Simulation summary

Q: What does HISS give for a substitutional W impurity at the Hf site neighboring the O vacancy in monoclinic hafnium oxide (#14) (on O bonded to 3 Hf at 2.08 Å on average, magnetization 3 μB per cell at charge -1 and 2 μB per cell at charge -2) (remark: the spin is unsure)?
A: The ΔQ (-1/-2) is 3.16 amu^½ Å and the maximum ionic displacement between the -1 and -2 charge states is 0.19 Å.

Task: estimate the r2SCAN+rVV10 result for the reaction O(surface) + 2 HCl(g) → 2 Cl(surface) + H2O(g) on initially bare α-quartz SiO2(0001), closed by siloxane bridges, after replacing 0.7 O per nm² by 2 Cl each (1.44 nm² cell) (remark: not checked against measurements; a rebuilt layer, which a real surface needn't reach).
Answer: cumulative average reaction energy up to this coverage, starting from zero 0.08 eV